Kr (No. 225) by HSE06+BSE -> median optical excitation energy 10.08 eV
Pb₄CdSe₃Te₂ (No. 166) by PBEsol -> volume per atom 28.9 Å³/atom